Calculated properties

## perovskite polymorph of SrTiO3, (111) film clamped to the lattice of SrVO3, space group P-1, pseudocubic axes a ≤ b ≤ c
LDA results
remark: not checked against measurements
a: 3.810 Å
b-axis length: 3.822 Å
lattice parameter c: 3.834 Å
cell volume divided by the number of formula units: 55.79 Å^3
average bond angle at anions shared by neighboring octahedra: 168.8 °
largest deviation of α, β or γ from 90°: 1.5 °

## TiSi2 in Fddd, Mn in solid solution, rich limits set by the pure elements or spontaneous vacancies, ignoring other compounds
optB86b-vdW on r²SCAN geometries results
remark: not checked against measurements
Q_int (equilibrium, Ti-rich, from the most stable site): 2.01 eV
Q_int (equilibrium, Si-rich, from the most stable site): 3.27 eV

## gas-phase dissociative electron attachment e⁻ + AlMe(nPr) → AlMe + nPr⁻
CCSD(T)//ωB97X-D3(BJ) results
remark: not checked against measurements
thermochemical reaction threshold ΔE(0 K): 1.64 eV

## diamond cubic Si, complex of H in an interstitial position and Pd on a lattice site (H_i–Pd_Si), charge 0, spin 1/2, about C1 symmetry, nucleus: Si with 3 Si at 2.33 to 2.37 Å, 1 Pd at 2.41 Å and 1 H at 2.57 Å, with the most spin
DD-PBE0 on HSE06 geometries results
Voronoi atomic spin population ρ: 0.216 electrons

## V_O–F complex near the a-SiO2/a-InGaZnO4 interface, model 2, 0.4 Å into the amorphous SiO2 from interface 1
HSE06 results
remark: one site in one model; includes a wider rearrangement of the stack; not checked against measurements
ΔE of the passivation reaction with F2 molecules as reference, E_F = midgap of a-InGaZnO4 (ΔE < 0 exothermic): -5.56 eV
DFT reaction energy of HF passivation with 1/2 H2 by-product, E_F at mid-gap in amorphous InGaZnO4 (negative values exothermic): -2.65 eV

## surface-bound SiClF3 on silicon-terminated CoSi2(111)
rev-vdW-DF2 results
remark: this method missed its lab check on binding energies
harmonic Gibbs free energy of adsorption at 10 Pa and 200 °C: 0.90 eV
harmonic Gibbs free energy of adsorption at 10 Pa and 300 °C: 1.13 eV
harmonic Gibbs free energy of adsorption at 10 Pa and 400 °C: 1.35 eV

## amorphous In-Ga-O with In:Ga = 1:2, O atom (bonded to 1 In and 2 Ga; 2.95 Å from the defect) at interstitial H (charge -1; as H on metal; nearest metals In at 1.8 Å, Ga at 2.1 Å, Ga at 3.1 Å, Ga at 3.4 Å and Ga at 3.7 Å)
LAK on r²SCAN geometries results
remark: such values missed their lab check; a learned potential made the glass; usually not the lowest form at this charge
electric quadrupole coupling constant C_Q of the O-17 nucleus: 4.63 MHz

## stack of MoS2, MoS2 and WS2 (bottom to top) in AbA BcB CbC stacking, sites lettered from the bottom, anions in capitals, strained to a common lattice
r²SCAN+rVV10 results
remark: not checked against measurements
interlayer gap d between layers 1 and 2 from the bottom, measured between facing atomic planes: 3.099 Å
interlayer gap d between layers 2 and 3 from the bottom, measured between facing atomic planes: 3.128 Å

## methyl-terminated amorphous SiO2 with residual OH (2.8 Si-CH3 and 1.4 OH per nm²), a model of SiOCH, reaction O-[C3H9Si]* + SiH2(NEt2)2 → O-SiH2(NEt2)* + [C3H9Si]NEt2 (SiH2(NEt2)2 = bis(diethylamino)silane) at a full inhibitor layer of (dimethylamino)trimethylsilane (bound by SiMe3(NMe2) + H* → SiC3H9* + C2H7N; 0.7 per nm²), 1.45 nm² cell, gas at 10 Pa
transition-state theory on optB88-vdW//r²SCAN+rVV10 results
remark: not checked against measurements; an unconfirmed saddle; one patch of a glass that a learned potential made; the slab may have a lower form; with estimated vibrations
log₁₀ of the net reaction rate per surface site (s⁻¹) at 150 °C, side reactions ignored: -14.8
log₁₀ of the net reaction rate per surface site (s⁻¹) at 250 °C, side reactions ignored: -12.6
log₁₀ of the net reaction rate per surface site (s⁻¹) at 350 °C, side reactions ignored: -11.2

## free-electron attachment to gas-phase Ga(OSiH3) producing the atomic gallium anion and neutral SiH3O
ωB97M-V//ωB97X-D3(BJ) results
remark: not checked against measurements; an atom's spin-orbit lowering may be too small
thermochemical reaction threshold ΔE(0 K): 4.81 eV

## layered hexagonal AlN alloyed with Sc (41.7% of the cation sublattice), flat layers imposed, clamped to the wurtzite phase's (0001) plane at +2% biaxial strain, one quasi-random Al28Sc20N48 cell
r²SCAN+rVV10 results
remark: not checked against measurements
energy above the wurtzite film: 66.9 meV per formula unit

## H_i near the a-Al2O3/a-InGaZnO4 interface, 1.7 Å into the amorphous InGaZnO4 from interface 1, bonded to 1 O at charge +1, bonded to 2 In at charge -1
HSE06 results
remark: one site in one model; its depth differs with its charge
net spin magnetic moment in charge state -1: 0.00 μ_B
shortest bond length of the H atom, to In, charge state -1: 1.849 Å
IAO atomic charge of H for the defect in charge state -1: -0.21 e